Computed values

Sn3Mg2GeO6 (Cm) by DFT (r2SCAN) (remark: doubtful: the cell and its end members may not have kept one structure) => formation energy referenced to the C2/m phases of MgSn2O3 and MgGe2O3 -1.961 meV per atom